Computed values

According to DFT-r2SCAN, tetragonal BeZn₃S₄ in No. 121 has a direction-averaged hole mass m_h (harmonic mean) of 0.449 m₀.

At the DFT-r2SCAN level, monoclinic Sr₂Ag₂ZrS₅ in No. 12 shows a direction-averaged hole mass m_h (harmonic mean) of 0.554 m₀.

According to MGGAC, orthorhombic RuSbP in No. 31 has a direction-averaged hole mass m_h (harmonic mean) of 0.779 m₀.

At the r2SCAN+rVV10 level, a free-standing 2D crystal of monoclinic Sn₄PtS₃Se₇ in No. 8 (1 ML) shows a direction-averaged hole mass m_h (harmonic mean) of 0.523 m₀.

At the HSE12 level, a free-standing 2D crystal of trigonal InGeTe₃ in No. 162 (thickness of 4 layers) (remark: doubtful) shows a direction-averaged hole mass m_h (harmonic mean) of 0.261 m₀.

According to r2SCAN+D3(BJ), a free-standing 2D crystal of monoclinic BaSbSe₂F in No. 14 (thickness of 2 layers) (remark: doubtful) has a direction-averaged hole mass m_h (harmonic mean) of 1.486 m₀.

At the SCAN+rVV10 level, tetragonal CdZn₂SSe₂ in No. 119 shows a direction-averaged hole mass m_h (harmonic mean) of 0.290 m₀.

At the rev-vdW-DF2 level, triclinic Bi₄Sb₂Se₄S₂Te₃ in No. 2 shows a direction-averaged hole mass m_h (harmonic mean) of 0.281 m₀ and an alloy formation enthalpy from the P1̄ parent compounds Bi₆Se₄S₂Te₃ and Sb₆Se₄S₂Te₃ of -1.398 meV/atom.

At the DFT-r2SCAN level, tetragonal SrSe₃ in No. 113 shows a direction-averaged hole mass m_h (harmonic mean) of 1.231 m₀ and a median energy of optical transitions of 4.324 eV.

At the DFT-r2SCAN level, monoclinic GaAlSe₃ in No. 9 (remark: doubtful) shows a direction-averaged hole mass m_h (harmonic mean) of 0.573 m₀.

According to TM, a free-standing 2D crystal of triclinic niobium oxide dibromide in No. 2 (thickness of 2 layers) (remark: doubtful) has a direction-averaged hole mass m_h (harmonic mean) of 6.151 m₀.

According to DFT-r2SCAN, Na3Sr3As2Sb in P-62m has a direction-averaged hole mass m_h (harmonic mean) of 0.376 m₀.

According to rVV10, InAt3 in C2/m has a direction-averaged hole mass m_h (harmonic mean) of 0.995 m₀, a Voigt–Reuss–Hill shear modulus of 6.89 GPa, an isotropic Young's modulus in the Voigt–Reuss–Hill (VRH) scheme of 18.08 GPa and a Voigt-Reuss-Hill Poisson ratio ν_VRH of 0.312.

At the TASK level, trigonal Ba₂SrSb₂ in No. 164 shows a direction-averaged hole mass m_h (harmonic mean) of 0.473 m₀.

At the AK13 level, triclinic Al₄GaN₃As₂ in No. 1 (remark: doubtful) shows a direction-averaged hole mass m_h (harmonic mean) of 2.412 m₀.

According to DFT-PBEsol, LaLu7Si8O28 in P1 (remark: doubtful) has a direction-averaged hole mass m_h (harmonic mean) of 4.917 m₀.

According to r2SCAN+rVV10, triclinic Zr₆TeSSe₁₀ in No. 1 has a direction-averaged hole mass m_h (harmonic mean) of 0.359 m₀ and an alloy formation enthalpy from the Cm parent compounds Zr₃SSe₅ and Zr₃TeSe₅ of 1.567 meV/atom.

At the DFT (LDA) level, tetragonal Li₂TlAsSe₄ in No. 121 shows a direction-averaged hole mass m_h (harmonic mean) of 0.389 m₀, a Voigt–Reuss–Hill shear modulus of 9.20 GPa, an isotropic Young's modulus in the Voigt–Reuss–Hill (VRH) scheme of 25.25 GPa, a C11 of 62.72 GPa, a C12 of 35.28 GPa and a C13 of 20.11 GPa.

At the PBEsol+D3(BJ) level, rhombohedral CsLaTe₂ in No. 160 shows a direction-averaged hole mass m_h (harmonic mean) of 0.646 m₀.

According to r2SCAN+rVV10, trigonal SnZnSSe in No. 156 has a direction-averaged hole mass m_h (harmonic mean) of 0.415 m₀.

At the WC level, tetragonal SrB₂C₂ in No. 140 shows a direction-averaged hole mass m_h (harmonic mean) of 0.492 m₀.

According to DFT (LDA), a free-standing 2D crystal of trigonal scandium(III) sulfide in No. 164 (thickness of 2 layers) has a direction-averaged hole mass m_h (harmonic mean) of 0.998 m₀.

According to DFT-r2SCAN, trigonal Zn₅HgTe₆ in No. 157 has a direction-averaged hole mass m_h (harmonic mean) of 0.236 m₀ and an alloy formation enthalpy from the P63mc parent compounds ZnTe and HgTe of 3.741 meV/atom.

At the DFT-r2SCAN level, trigonal SnPt₂Se₆ in No. 162 shows a direction-averaged hole mass m_h (harmonic mean) of 0.788 m₀.

At the TASK level, monoclinic ordered Mg₀.₄Cd₀.₄Hg₀.₂Se₀.₂Te₀.₈ in No. 5 shows a direction-averaged hole mass m_h (harmonic mean) of 0.431 m₀.

At the DFT-PBEsol level, monoclinic Cd₃Zn₃Se₅Te in No. 8 shows a direction-averaged hole mass m_h (harmonic mean) of 0.165 m₀.

At the DFT-HSE06 level, monoclinic RbNaCuAs in No. 11 shows a direction-averaged hole mass m_h (harmonic mean) of 1.225 m₀.

According to MS0, rhombohedral In₄Al₂P₃Sb₂As in No. 146 (remark: doubtful: the gap is so narrow that the bands may be inverted) has a direction-averaged hole mass m_h (harmonic mean) of 0.140 m₀.

At the rVV10 level, a free-standing 2D crystal of O3-nickel dioxide (thickness of 4 layers) (remark: doubtful: two programs disagree under rVV10) shows a direction-averaged hole mass m_h (harmonic mean) of 3.006 m₀.

At the rev-vdW-DF2 level, ZrSn4S10 in C2/m shows a direction-averaged hole mass m_h (harmonic mean) of 0.591 m₀.

At the DFT-PBEsol level, tetragonal FrLiZnSe₂ in No. 119 shows a direction-averaged hole mass m_h (harmonic mean) of 0.454 m₀, a Voigt–Reuss–Hill shear modulus of 19.47 GPa, an isotropic Young's modulus in the Voigt–Reuss–Hill (VRH) scheme of 47.84 GPa, a C11 of 64.37 GPa, a C12 of 11.15 GPa and a C13 of 18.16 GPa.

At the r2SCAN+SOC level, rhombohedral LiYPo₂ in No. 166 shows a direction-averaged hole mass m_h (harmonic mean) of 0.191 m₀.